solid Hf2(NMe2)8, crystalline molecular solid, C2/c symmetry, primitive-cell Z = 2 | r2SCAN+rVV10//rev-vdW-DF2 (remark: the same calculation in rev-vdW-DF2 missed its lab check on differences between like compounds; melting and decomposition are ignored; a very soft mode may overstate the entropy and pressure) | base-10 logarithm of the vapor pressure in Pa at 25 °C 0.8
solid Hf(C6H10NO)2(NEt2)2 (C6H10NO has SMILES CN=C(C)C=C(C)[O-]), molecular crystal, space group C2/c, 2 formula units per primitive cell, hypothetical packing copied from the Zr analogue | r2SCAN+rVV10//rev-vdW-DF2 (remark: the same calculation in rev-vdW-DF2 missed its lab check on differences between like compounds; melting and decomposition are ignored) | base-10 logarithm of the vapor pressure in Pa at 25 °C -5.6 | base-10 logarithm of the vapor pressure in Pa at 100 °C -0.7 | base-10 logarithm of the vapor pressure in Pa at 150 °C 1.5 | base-10 logarithm of the vapor pressure in Pa at 200 °C 3.3 | sublimation point at 1 Torr 439 K
solid Os(CO)4Cl2, molecular crystal, space group C2/c, 2 formula units per primitive cell | r2SCAN-D4//rev-vdW-DF2 (remark: the same calculation in rev-vdW-DF2 missed its lab check on differences between like compounds; melting and decomposition are ignored; this method overstates metal-organics' vapor pressures, on average over tenfold) | base-10 logarithm of the vapor pressure in Pa at 0 °C -1.1 | base-10 logarithm of the vapor pressure in Pa at 25 °C 0.3 | base-10 logarithm of the vapor pressure in Pa at 50 °C 1.5 | base-10 logarithm of the vapor pressure in Pa at 100 °C 3.4 | sublimation point at 1 Torr 339 K
solid Fe(C5H4Me)2, crystalline molecular solid, P21/c symmetry, primitive-cell Z = 4 | PBE0-D4//rev-vdW-DF2 (remark: the same calculation in rev-vdW-DF2 missed its lab check on differences between like compounds; melting and decomposition are ignored; this method overstates metal-organics' vapor pressures, on average over tenfold) | base-10 logarithm of the vapor pressure in Pa at 25 °C 1.9 | base-10 logarithm of the vapor pressure in Pa at 75 °C 3.8 | base-10 logarithm of the vapor pressure in Pa at 125 °C 5.2 | sublimation point at 1 Torr 304 K
solid Pd(C7H5O2)2 (C7H5O2 has SMILES O=c1cccccc1[O-]), crystalline molecular solid, P21/c symmetry, primitive-cell Z = 4 | PBE0-D4//rev-vdW-DF2 (remark: the same calculation in rev-vdW-DF2 missed its lab check on differences between like compounds; melting and decomposition are ignored; this method overstates metal-organics' vapor pressures, on average over tenfold) | base-10 logarithm of the vapor pressure in Pa at 25 °C -10.1 | base-10 logarithm of the vapor pressure in Pa at 225 °C 0.5 | base-10 logarithm of the vapor pressure in Pa at 275 °C 1.9 | base-10 logarithm of the vapor pressure in Pa at 325 °C 3.1 | sublimation point at 1 Torr 558 K
solid Ga2(C2H6NO)2(Et)4 (C2H6NO has SMILES NCC[O-]), molecular crystal, space group P21/c, 2 formula units per primitive cell, hypothetical packing copied from the Al analogue | r2SCAN+rVV10//rev-vdW-DF2 (remark: the same calculation in rev-vdW-DF2 missed its lab check on differences between like compounds; melting and decomposition are ignored; the molecule's bonding changes as it leaves the crystal) | base-10 logarithm of the vapor pressure in Pa at 25 °C -4.1 | base-10 logarithm of the vapor pressure in Pa at 50 °C -2.4 | base-10 logarithm of the vapor pressure in Pa at 100 °C 0.3 | base-10 logarithm of the vapor pressure in Pa at 150 °C 2.3 | sublimation point at 1 Torr 417 K
solid Cr(tmeda)(BH4)2, crystalline molecular solid, C2/c symmetry, primitive-cell Z = 2 | r2SCAN-D4//rev-vdW-DF2 (remark: the same calculation in rev-vdW-DF2 missed its lab check on differences between like compounds; melting and decomposition are ignored; this method overstates metal-organics' vapor pressures, on average over tenfold) | base-10 logarithm of the vapor pressure in Pa at 25 °C -9.1 | base-10 logarithm of the vapor pressure in Pa at 250 °C 1.6 | base-10 logarithm of the vapor pressure in Pa at 300 °C 2.8 | base-10 logarithm of the vapor pressure in Pa at 350 °C 3.8 | sublimation point at 1 Torr 545 K
solid Cr(C10H15N)(CO)3 (C10H15N has SMILES CC(c1ccccc1)N(C)C), crystal type: molecular, space group: P212121, formula units per primitive cell: 4 | rev-vdW-DF2 (remark: this method missed its lab check on differences between like compounds; melting and decomposition are ignored; this method overstates metal-organics' vapor pressures, on average over tenfold; this functional's sublimation energies depend on the pseudopotentials) | base-10 logarithm of the vapor pressure in Pa at 25 °C -2.6 | base-10 logarithm of the vapor pressure in Pa at 75 °C 0.2 | base-10 logarithm of the vapor pressure in Pa at 125 °C 2.3 | base-10 logarithm of the vapor pressure in Pa at 175 °C 3.9 | sublimation point at 1 Torr 394 K
solid Os(C7H7O)(C5H5) (C7H7O has SMILES CC([O-])=C1C=CC=C1), hypothetical molecular crystal built by substitution into the Ru analogue's structure, P21/c, 4 f.u. per primitive cell | r2SCAN-D4//rev-vdW-DF2 (remark: the same calculation in rev-vdW-DF2 missed its lab check on differences between like compounds; melting and decomposition are ignored; this method overstates metal-organics' vapor pressures, on average over tenfold) | base-10 logarithm of the vapor pressure in Pa at 25 °C -1.2 | base-10 logarithm of the vapor pressure in Pa at 75 °C 1.4 | base-10 logarithm of the vapor pressure in Pa at 125 °C 3.2 | base-10 logarithm of the vapor pressure in Pa at 175 °C 4.7 | sublimation point at 1 Torr 367 K
solid C6H12BNO3 (SMILES C1C[N+]23CCO[B-]2(O1)OCC3), molecular crystal, space group Pca21, 4 formula units per primitive cell | r2SCAN+rVV10//rev-vdW-DF2 (remark: the same calculation in rev-vdW-DF2 missed its lab check on differences between like compounds; melting and decomposition are ignored; the molecule's bonding changes as it leaves the crystal) | base-10 logarithm of the vapor pressure in Pa at 25 °C -6.3 | base-10 logarithm of the vapor pressure in Pa at 150 °C 0.0 | base-10 logarithm of the vapor pressure in Pa at 200 °C 1.6 | base-10 logarithm of the vapor pressure in Pa at 250 °C 2.9 | sublimation point at 1 Torr 492 K
solid Hf2(C6H15NSi)2(NMe2)4 (C6H15NSi has SMILES CC[Si]([N-2])(CC)CC), hypothetical molecular crystal built by substitution into the Ti analogue's structure, P21/c, 2 f.u. per primitive cell | r2SCAN-D4//rev-vdW-DF2 (remark: the same calculation in rev-vdW-DF2 missed its lab check on differences between like compounds; melting and decomposition are ignored; this method overstates metal-organics' vapor pressures, on average over tenfold) | base-10 logarithm of the vapor pressure in Pa at 25 °C -3.0 | base-10 logarithm of the vapor pressure in Pa at 125 °C 2.9 | base-10 logarithm of the vapor pressure in Pa at 175 °C 4.8 | base-10 logarithm of the vapor pressure in Pa at 225 °C 6.3 | sublimation point at 1 Torr 382 K
solid Ga(C8H14NO)(NMe2)2 (C8H14NO has SMILES CC([O-])=CC(C)=NC(C)C), crystalline molecular solid, P21/c symmetry, primitive-cell Z = 4 | rev-vdW-DF2 (remark: this method missed its lab check on differences between like compounds; melting and decomposition are ignored; this method overstates metal-organics' vapor pressures, on average over tenfold; this functional's sublimation energies depend on the pseudopotentials) | base-10 logarithm of the vapor pressure in Pa at 25 °C -1.6 | base-10 logarithm of the vapor pressure in Pa at 50 °C -0.1 | base-10 logarithm of the vapor pressure in Pa at 100 °C 2.5 | base-10 logarithm of the vapor pressure in Pa at 150 °C 4.4 | sublimation point at 1 Torr 366 K
solid Cd(C6H12N2)(Me)2 (C6H12N2 has SMILES C1CN2CCN1CC2), molecular crystal, space group Pnma, Z = 4 | PBE0-D4//rev-vdW-DF2 (remark: the same calculation in rev-vdW-DF2 missed its lab check on differences between like compounds; melting and decomposition are ignored; this method overstates metal-organics' vapor pressures, on average over tenfold; a very soft mode may overstate the entropy and pressure) | base-10 logarithm of the vapor pressure in Pa at 25 °C -1.7 | base-10 logarithm of the vapor pressure in Pa at 75 °C 0.8 | base-10 logarithm of the vapor pressure in Pa at 125 °C 2.7 | base-10 logarithm of the vapor pressure in Pa at 175 °C 4.1 | sublimation point at 1 Torr 382 K